First-principles data

wurtzite AlSb, (0001) plane strained biaxially by -2.25%, remaining dimensions unchanged
functional: DFT-HSE06
theoretical energy band gap: 1.57 eV
lab value: unstrained AlSb (cubic, F-43m): band gap = 1.62 eV (298 K)

orthorhombic ordered Mg0.25Cd0.75Se (Pmm2)
functional: DFT (LDA)
average volume per atom: 27.1 Å3/atom

SnCSi6 (P-42m)
functional: PET-OMAD-S (machine-learned potential)
formation energy: 0.25 eV atom⁻¹

C54 TiSi2 (Fddd), ε = +2.4% along [001], all other strain components zero
functional: SCAN+rVV10
remark: doubtful
strain-induced change in total energy: 10.10 meV atom⁻¹